Computed values

La4Ir2Br (R-3m) by r2SCAN+rVV10 → shear modulus 16 GPa, Young's modulus (Y) 42 GPa
Ti16Si31As (C2, monoclinic) by r2SCAN meta-GGA → shear modulus 123 GPa, Young's modulus (Y) 288 GPa
Nb2GeC MAX phase (P63/mmc) by GGA-PBEsol → shear modulus 102 GPa, Young's modulus (Y) 263 GPa
Zr5TaC6 (C2/m) by r2SCAN meta-GGA → shear modulus 190 GPa, Young's modulus (Y) 454 GPa
Al35PtN36 (P3m1, trigonal) by r2SCAN meta-GGA → shear modulus 127 GPa, Young's modulus (Y) 316 GPa
rock-salt calcium telluride by r2SCAN meta-GGA → shear modulus 26 GPa, Young's modulus (Y) 65 GPa
TbMnO3 (Pnma) by r2SCAN meta-GGA → shear modulus 81 GPa, Young's modulus (Y) 209 GPa
CaZr3O (Cmcm) by r2SCAN meta-GGA → shear modulus 38 GPa, Young's modulus (Y) 96 GPa